Simulation summary

[r2SCAN+rVV10] Cs2B12Br12 (R-3): field gradient Vzz (Cs) = 6.10 ×10²¹ V/m², field gradient's asymmetry (Cs) = 0.00, quadrupole coupling size (Cs) = 0.506 MHz, highest NQR line (Cs) = 0.108 MHz
[DFT (r2SCAN)] RuLaSiN (P4/nmm): plasma frequency = 2.44 eV, rms Fermi velocity = 4.16 ×10⁵ m/s, resistivity times mean free path = 36.2 ×10⁻¹⁶ Ω m², lowest plasma frequency = 2.38 eV, highest plasma frequency = 2.47 eV, resistivity times mean free path along best axis = 33.1 ×10⁻¹⁶ Ω m²
[r2SCAN+U] NaCu6InO8 (Pm-3): formation energy = -1.0 eV/atom
[DFT (r2SCAN)] YPt2In7 (I4/mmm): shear modulus = 39.2 GPa, Young's modulus = 102 GPa, Poisson ratio = 0.30, density = 9.32 g/cm³, hydrostatic bulk modulus = 84.6 GPa, universal anisotropy index = 0.06
[DFT (r2SCAN)] yttrium palladium gold germanide (Y2Pd3AuGe4) (P-4m2): reflectance (450 nm) = 42 %, reflectance (550 nm) = 46 %, reflectance (633 nm) = 57 %, reflectance (650 nm) = 58 %
[r2SCAN+U] samarium manganese oxide (SmMn7O12) (Im-3): unscreened plasma energy of free electrons = 2.53 eV, sunlight absorbed by an opaque piece = 68 %, daylight through a 10 nm film = 83 %, mean interband ε2 from 800 to 2500 nm = 9.5
[DFT (r2SCAN)] intermetallic Nb2RhAu (P4/mmm): states at the Fermi level = 0.63 per eV per atom
[DFT (r2SCAN)] Pr3Si2S8Br (C2/c) (remark: 4f levels left out): energy above hull = 0.0 meV/atom, density = 4.02 g/cm³ [expt.: density = 4.168 g/cm³ (single crystal, X-ray density)]